Simulation summary

| Compound | Space group | System | Functional | Result |
|---|---|---|---|---|
| Mo3S4Se2 | - | isolated sheet | r2SCAN meta-GGA | vacuum work function 5.45 eV |
| ZrSiC2 | Pmc2_1 | - | PET-MAD-S 1.6 (machine-learned potential) | E_form -0.22 eV atom⁻¹ |
| L12 Pt3Ag | Pm-3m | -1% uniaxial strain along [110] | WC | average Fermi velocity 4.195 10⁵ m/s |
| tin carbide | P6_3mc | uniaxially strained by +1.6% along [11-20] | SevenNet-0 (machine-learned potential) | average volume per atom 16.5 Å3/atom |